Within PET-OMat-S (machine-learned potential), strontium selenide (SrSe3) (P-42_1m) is found to have a formation enthalpy of -0.95 eV/atom. A (110) slab of intermetallic BaCaZn (thickness ≈ 11 Å, La substituted for the outermost Ba) was studied in r²SCAN, where its D(E) averaged from about 0.2 eV below to about 0.2 eV above E_F equals 1.043 states/eV per atom. Within MACE-MPA-0 (machine-learned potential), NaLiV2Se3S (C2/m) is found to have a formation enthalpy of -0.88 eV/atom. A neutral Si vacancy defect (9-fold site) in yttrium rhodium silicide (YRh6Si4) (P-6m2) (33-atom supercell) was studied in HSE, where its D(E) averaged from about 0.4 eV below to about 0.4 eV above E_F equals 0.321 states/eV per atom. copper bismuth oxide (CuBi3O6) (P2/m) was studied in vdW-DF3-opt2 (remark: doubtful), where its hole effective mass m_h* harmonically averaged over directions equals 2.451 m_e. A Ga-on-Cd substitution in CdHgSTe (Cm) (25% Ga-doped, at a (11-20) biaxial strain of +1.5% (ordered structure's axes)) was studied in WC, where its calculated energy gap between occupied and unoccupied states equals 0.000 eV. Sr6SiSn2(10-10) (P-62m) (t_film = 14.9 Å) was studied in HSE, where its calculated band gap E_g equals 0.00 eV. A (001) slab of intermetallic Cr2Rh5 (thickness ≈ 10 Å, indexed as {11-23} in the underlying hexagonal cell) was studied in GGA-PBEsol, where its D(E) averaged from about 0.2 eV below to about 0.2 eV above E_F equals 1.254 states/eV per atom, its spin polarization near E_F equals 10.51 % and its largest single-site spin moment (m_max) equals 2.280 μ_B. Within r²SCAN, a (11-20) slab of magnesium copper sulfide (MgCuS2) (P3m1) (t_film = 7.6 Å) is found to have a D(E) averaged from about 0.2 eV below to about 0.2 eV above E_F of 0.508 states/eV per atom. Within r2SCAN+SOC, the (110) surface of WIr (P4/mmm) (9.7 Å film) is found to have an E_surf of 3.68 J/m^2. Within PET-OMAD-S (machine-learned potential), intermetallic LaIrZn (Imma) is found to have an incompressibility of 121 GPa. intermetallic TiPt2Zn2(0 0 1) (C2/m) (t_film = 13.3 Å) was studied in vdW-DF-C09, where its work function φ equals 4.03 eV. A neutral H interstitial in SnGe4Si9 (R3m) (42-atom cell) was studied in GFN1-xTB (tight binding), where its D(E) averaged from about 0.4 eV below to about 0.4 eV above E_F equals 0.171 states/eV per atom. Within DFT-LDA, ordered CoIn0.2Al0.8 (P4/mmm) is found to have a D(E) averaged from about 0.2 eV below to about 0.2 eV above E_F of 0.454 states/eV per atom. The (110) surface of MgSc2Zn (Fm-3m) (7.3 Å film) was studied in PET-OMAD-S (machine-learned potential), where its E_surf equals 1.11 J/m^2. Within r²SCAN, Pb8Sn2SeS5Te4 (Amm2) is found to have a hole effective mass m_h* harmonically averaged over directions of 0.211 m_e.